Computed values

With r2SCAN+U, we obtain for RhVOF4 (space group P-1) a volume of 12.2 Å3/atom.

With r²SCAN, we obtain for the (20-23) NiAs-type CrTe surface (space group #194) an E_vac − EF of 4.31 eV.

Calculations on AcCoNi2 (space group #166) with GGA-PBEsol yield a largest local moment of 1.34 μ_B, a magnetization of 0.28 T, a spin polarization ratio at the Fermi energy (absolute value) of 68 % and an E(lowest non-FM order) − E(FM) of 4 meV per magnetic atom.

With r²SCAN, we obtain for MoGa2Si (space group #1) a formation enthalpy of -0.13 eV/atom.

With r²SCAN, we obtain for BaNi (space group P63/mmc) (remark: the magnetic order is undecided) a net spin moment of 0.00 Bohr magnetons per atom.

Calculations on Ga2GeSb (space group P3m1) with r2SCAN+rVV10 yield a ρ of 5.49 g/cm3, an E_compound − E_competing phases of 64 meV/atom, a cohesive energy Ec of 3.27 eV/atom and an electronic DOS g(EF) of 0.11 per eV per atom.

With r²SCAN, we obtain for Ba2Ge (space group Pnma) a shear elastic modulus of 12 GPa and an elastic modulus of 30 GPa.

Calculations on IrWSe5 (space group P1) with r2SCAN+rVV10 yield a volume of 21.9 Å3/atom.